- reaction of In(OH)₂(H₂O)-OGa(OH)₂(H₂O) with HF in water breaking the In-O bond (cluster model of an In, Ga, Zn or Sn oxide such as IGZO or ITO), 1 M etchant, 3 more waters treated explicitly, bond from the metal to the incoming group forms first: r²SCAN-D4/SMD//B3LYP-D4 (remark: this method missed its lab check; includes the metal's uptake of water; the metal may hold too few waters; forms with a further bridge, which can be much lower, were left out) Gibbs energy of the product complex relative to the separated reactants (25 °C) -70.5 kJ/mol
- OH-terminated α-cristobalite SiO₂(101) with 4.9 OH nm⁻² as single silanols, reaction O-InMe2* + N2O → O-InMe(OMe)* + N2 (oxidant's insertion; following O-H* + InMe3 → O-InMe2* + CH4; the grafted In is bonded to one O and one OH of the surface), 1.63 nm² surface cell: HSE06-D3(BJ)//r²SCAN+rVV10 lowest unoccupied level of the slab (after the step, with any gaseous product gone, relative to vacuum) -1.34 eV
- clean (0001) surface of cobalt, recoil ejection of Co from the surface, kick along the outward normal to the outermost Co, 9 Co-Co bonds to the surface, 0.63 nm² cell at 0 K: RPBE on r²SCAN geometries (remark: the same calculation in r2SCAN missed its lab check on differences between elements' cohesive energies) frozen-atom removal energy (to take neutral Co far away with every atom frozen) 5.46 eV
- the reaction Rh(cyclo[C(CHCH3)CHCHCHCH])(chd)* → Rh(chd)* + cyclo[C(CHCH3)CHCHCHCH]* on Rh(100), chd: 1,3-cyclohexadiene: harmonic transition-state theory on optB88-vdW//rev-vdW-DF2 (remark: the same calculation in rev-vdW-DF2 missed its lab check on barriers; a bond is so stretched that an adsorbate may be little more than its pieces; an adsorbate's ring lies on the surface, and has nearly left its metal; the barrier may be far too high, as the path may not begin at the reactant's lowest pose; the path may not begin at the reactant's pose; DFT didn't follow the whole path) log10 of the forward rate constant in s⁻¹ (200 °C) 8.2, log10 of the forward rate constant in s⁻¹ (300 °C) 9.0, log10 of the forward rate constant in s⁻¹ (400 °C) 9.6
- alpha-Al2O3 (space group R-3c), C on Al's site next to Ga on Al's site, charge +2, spin 1/2, about C1 symmetry: r²SCAN on HSE06 geometries net spin on all the Al atoms -0.02 electrons, net spin on all the C atoms 0.00 electrons, net spin on all the Ga atoms 0.00 electrons, net spin on all the O atoms 1.02 electrons
- baddeleyite-type hafnium(IV) oxide, Au at the Hf position (Au_Hf), charge state -3, Au relaxed off-center, resembling an interstitial–vacancy pair: DFT-HSE06 distance from Au to O (the nearest O among the neighbors of Au and of its starting site) 1.98 Å, stretching force constant between Au and O (the nearest O among the neighbors of Au and of its starting site) 16.8 eV/Å², distance from Au to O (the 2nd nearest O among the neighbors of Au and of its starting site) 2.00 Å, stretching force constant between Au and O (the 2nd nearest O among the neighbors of Au and of its starting site) 15.5 eV/Å², distance from Au to O (the 3rd nearest O among the neighbors of Au and of its starting site) 2.60 Å, stretching force constant between Au and O (the 3rd nearest O among the neighbors of Au and of its starting site) 0.4 eV/Å²
- aqueous-phase oxidation of SiH(OH)-Si at its Si-Si bond (edge site, H-passivated Si10 cluster, (100) model) by H₂O₂ with NH₃, 3 extra explicit H2O, preassociated etchant at 1 mol/L, multistep oxidation: ωB97M-V/SMD//B3LYP-D4 (remark: this method missed its lab check) Gibbs energy barrier at 25 °C (largest rise from the reactants or any minimum reached first) 47.9 kJ/mol, log10 of the Eyring rate per bond in s⁻¹ (25 °C, 1 mol/L of preassociated etchant) 4.4
- aqueous-phase reaction of H2O with Ge(GeH₃)(OH)₂-GeH₃ (Ge cluster model) that breaks the Ge-Ge bond, direct pathway with no adduct intermediate, in pure water, 2 extra water molecules treated explicitly: ωB97M-V/SMD//B3LYP-D4 (remark: this method missed its lab check; ωB97M-V's barriers for Ge and SiGe are far above those from measured etch rates) Gibbs energy barrier at 25 °C (largest rise from the reactants or any minimum reached first) 147.6 kJ/mol, log10 of the Eyring rate per bond in s⁻¹ (25 °C, in pure water) -13.1
- the reaction RuCl2(CO)3* + AlH2* → RuCl(CO)3* + AlH2Cl* on Ru(0001): harmonic transition-state theory on r²SCAN+rVV10//rev-vdW-DF2 (remark: the same calculation in rev-vdW-DF2 missed its lab check on barriers; a ligand is bound by another atom than usual; the barrier may be too low, as DFT didn't follow the whole path) log10 of the backward rate constant in s⁻¹ (300 °C, per site at unit coverages) -0.7
- gas-phase reaction Ir(acac)(cod) + SiH₂Cl₂ = Ir(SiHCl₂)(cod) + acacH, Hacac: acetylacetone (enol), acac: acetylacetonate, cod: 1,5-cyclooctadiene: ωB97X-D3(BJ) (remark: an atom bridges the metal and another atom in the product) Ir-Si distance (new bond in the first product) 2.29 Å, Ir-Si Mayer bond order (new bond in the first product) 0.94, Hirshfeld charge on the Ir in the first product 0.01 e
- gas-phase dissociative ionization e⁻ + Hf(iPr)(NMe2)3 → Hf(iPr)(NMe2)2⁺ (rearranged) + NMe2 + 2 e⁻: PBE0-D3(BJ)//ωB97X-D3(BJ) (remark: not checked against measurements) thermochemical threshold energy at 0 K 9.33 eV
- divanadium nitride (space group P3̄1m), vacancy-mediated migration of K, V-site substitutional–vacancy pair, vacancy also on the V site: PBEsol on r²SCAN geometries (remark: not checked against measurements) solute-vacancy binding energy (positive if they attract) 2.82 eV
- ferroelectric orthorhombic (Pca2_1) Hf₀.₅Zr₀.₅O₂(111) sandwiched between short-circuited Rh(111) electrodes, 6 cation planes thick, ordered alloy, fcc Rh strained to fit the film, abrupt single-domain model, polarization counted from cubic fluorite, with 1/2 O removed for each outermost cation at its top interface, polarized away from the top interface: PBEsol on r²SCAN+rVV10 geometries (remark: not checked against measurements; includes any change in the interface's reconstruction) energy change from the stoichiometric interface (relative to O2 at 0 K, uncorrected) 3.12 eV per O removed
- c-diindium trioxide, vacancy–F complex (V_In–Fᵢ), In site in a shell of 6 O, mean radius 2.19 Å, charge states 0 and -1 with net moments of 2 μB and 1 μB respectively: HISS (remark: the same atoms are lower as another defect; one charge is never the lowest (negative U); from an extrapolated curve; such values missed their lab check) relaxation energy (charge -1, from the geometry of charge 0) 1.88 eV, Huang Rhys factor (charge -1, from the geometry of charge 0) 51
- entrance-channel complex of the protolysis GaF₃(g) + CH₃CH(CH₃)OH(g) → Ga(CH₃CH(CH₃)O)F₂(g) + HF(g), calculated as a singlet: PBE0-D3(BJ)//ωB97X-D3(BJ) (remark: not checked against measurements) enthalpy at 298 K relative to the separated reactants -129.8 kJ/mol
- beta-carborundum, C–C complex (C_Si–C_Si), 3C polytype, charge +1, spin 1/2, about Cs symmetry, nucleus: Si with 4 C at 1.88 to 1.92 Å, 4.3 Å from the atom with the most spin: DFT-HSE06 net spin on the atom (in its Voronoi cell) 0.011 electrons, net s spin on the atom (in its PAW sphere) 0.002 electrons, net p spin on the atom (in its PAW sphere) 0.005 electrons, net d spin on the atom (in its PAW sphere) 0.001 electrons
- amorphous mixed oxide of indium, gallium and zinc in the atomic proportions 1:1:4, Ga atom (bonded to 4 O; 3.56 Å from the defect) at an O vacancy holding one H (charge +1; as H on metal; the missing O was bonded to 1 In and 3 Zn; nearest metals Zn at 1.8 Å, Zn at 1.8 Å, Zn at 2.0 Å, In at 2.4 Å and Ga at 3.6 Å): HSE06 on r²SCAN geometries (remark: such values missed their lab check; a learned potential made the glass; the sign means little, as η is near 1) quadrupole coupling C_Q of ⁷¹Ga 10.3 MHz
- adsorbate-free β-Ga₂O₃(010), surface O atom (bonded to 2 Ga, and to C of the adsorbate; 0.9 Å above the adsorbate-free surface's top heavy atom) beside intact adsorbed HCOOH, surface coverage 0.73 nm⁻²: PBEsol ΔSCF on r²SCAN+rVV10 geometries (remark: its lab check passed, but had no case like this; the surface is metastable, as it has a lower form; at best metastable, as a reacted form is lower; a bond of the surface opens) core-level O 1s binding energy (from the vacuum level of the adsorbate-free surface, calibrated to one measured line) 537.81 eV, core-level O 1s binding-energy shift (relative to the substrate's own line) 1.38 eV
- wurtzite ZnO (space group P63mc), S on O's site next to S on O's site, charge +1, spin 1/2, about Cs symmetry, nucleus: O with 4 Zn at 1.94 to 1.98 Å, 3.33 Å from the atom with the most spin, mean of 2 alike: DFT-HSE06 (remark: this charge is never the stable one) isotropic ¹⁷O hyperfine coupling a -1.17 MHz, axial ¹⁷O hyperfine coupling b (A∥ = a + 2b) -1.32 MHz, quadrupole coupling eQVzz/h of ¹⁷O -0.77 MHz, field-gradient asymmetry η 0.70, net spin on the atom (in its Voronoi cell) 0.007 electrons, net p spin on the atom (in its PAW sphere) 0.006 electrons
- amorphous mixed oxide of indium, gallium and zinc in the atomic proportions 1:3:6, O atom (bonded to 1 Ga and 2 Zn; 2.81 Å from the defect) at interstitial H (charge -1; as H on metal; nearest metals Zn at 1.6 Å, Zn at 1.8 Å, Ga at 2.5 Å, Zn at 3.1 Å and Zn at 3.3 Å): DFT-r2SCAN (remark: not checked against measurements; a learned potential made the glass; usually not the lowest form at this charge; without the cell's charged background, about 0.2 eV higher per unit of positive charge; with the core hole its sign may differ) initial-state O 1s binding-energy shift (relative to its element's mean in the defect-free film) -0.39 eV, initial-state O 1s binding-energy shift (relative to the same atom without the defect) 0.16 eV
- clean Si(111) 2×2 surface with Si adatoms, reaction PH2C(CH3)3(g) → PHC(CH3)3* + H* (dissociative adsorption; PHC(CH3)3 goes to the Si rest atom and H to the Si adatom) at an adatom and the nearest rest atom (bare Si and bare Si), surface cell area 1.54 nm²: r²SCAN+rVV10 (remark: the path was followed in a higher electronic state; the surface has already gained unpaired spins) zero-point correction to the activation barrier (from the adsorbed state) -0.11 eV, zero-point correction to the adsorption energy before reaction 0.04 eV
- Si–O bond cleavage by aqueous HF₂⁻ in the low-k organosilicate cluster model Si(CH₃)₂(OH)-OSi(OH)₃, 3 additional explicit waters, etchant concentration 1 mol/L, direct mechanism with no adduct formation, alternative to the lowest-energy path located: r²SCAN-D4/SMD//B3LYP-D4 (remark: this method missed its lab check) Gibbs energy barrier at 25 °C (largest rise from the reactants or any minimum reached first) 85.8 kJ/mol
- wurtzite AlN (space group P63mc), Si on Al's site next to a vacancy of Al, charge +1, spin 3/2, about C1 symmetry, nucleus: Al with 4 N at 1.87 to 1.89 Å, 1.88 Å from the atom with the most spin: PBEsol on HSE06 geometries (remark: the ground state is unsure) quadrupole coupling eQVzz/h of ²⁷Al -3.18 MHz, net spin on the atom (in its Voronoi cell) 0.002 electrons
- yttrium-doped HfO₂, antipolar orthorhombic phase (Pbca), 6.25% of cation sites doped, 1.56% of oxygen sites vacant as compensation, on a (111) polar-phase template at +3% epitaxial strain, in its own energetically favored orientation, one Hf₃₀Y₂O₆₃ quasirandom configuration: r²SCAN+rVV10 effective coordination number of Y 6.9, mean bond length of Y 2.315 Å, effective coordination number of Hf 6.6, mean bond length of Hf 2.144 Å, effective coordination number of O 3.4, mean bond length of O 2.150 Å